Simulation summary

When gaseous InMe2(O2CH) (name: (formato)dimethylindium) is calculated with binary-encounter-Bethe (BEB) theory on Hartree-Fock orbitals with an ωB97M-V threshold (remark: this method missed its lab check), the peak total electron-impact ionisation cross-section is 13.9 Å².